Calculated properties

Compound, Space group, Method, Result
ordered GaAs0.875P0.125, F-43m, DFT-r2SCAN, Frohlich coupling (hole) 0.15; Frohlich coupling (electron) 0.064
K2PdF4, C2/m, DFT-r2SCAN, electronic permittivity 2.29; ionic permittivity 2.47; refractive index 1.51; birefringence 0.099; reflectance below the gap 0.042; electronic polarisability 8.62 Å³ per formula unit